{"compound": "fluorinated m-HfO₂(-111) slab with 18.3 F atoms per nm² of surface", "system": "intact adsorbed XeF2, surface coverage 0.76 nm⁻²", "method": "r2SCAN on r2SCAN+rVV10 geometries", "remark": "the surface is metastable, as it has a lower form; a bond of the surface opens", "shift of the vacuum level by the adsorbate (relative to the adsorbate-free surface) [eV]": -0.61}